| Compound | Symmetry | System | Method | Substitutional energy [eV] |
|---|---|---|---|---|
| MgCd4Hg3S8 | P3m1 | Al-for-Hg substitution (site 3 of 3), 1 out of 9 | r²SCAN+D3(BJ) | -1.73 |